First-principles data

Mo4Te7Se [Cm] by LDA (remark: doubtful: it includes the strain energy of another functional's geometry) -> E_f -0.3 eV atom⁻¹
ordered Hf0.25Ti0.75Se2 [C2/m], +1.5% isotropic strain within the (001) plane by GFN1-xTB (tight binding) (remark: doubtful: it relaxed to a cell whose proportions differ from the given one's by over 8%) -> calculated Eg 0.0 eV
In4GaSb2As3 [Cm], +0.5% isotropic strain within the (100) plane by MACE-MPA-0 (machine-learned potential) -> volume per atom 31 Å³ per atom
Hf2Nb3MoN6 [Amm2] by MS-PBEl -> calculated Eg 0.0 eV
Rb2PdPtO4 [Amm2], +1.2% isotropic strain within the (100) plane by LDA -> calculated Eg 0.0 eV
Nb2AlC MAX phase [P63/mmc], +1.2% shear strain between [1-100] and [11-20] by optPBE-vdW -> N(E) within ~0.2 eV of EF 0.412 states/eV per atom, strain energy 0.706 meV/atom, σ_shear 1.275 GPa
Ti3TaC3 [Cmcm], +0.8% isotropic strain within the (010) plane by PBEsol -> volume per atom 11 Å³ per atom
Ba2MnZn2As2O2 [I4/mmm], moments aligned ferromagnetically by N12 -> calculated Eg 0.0 eV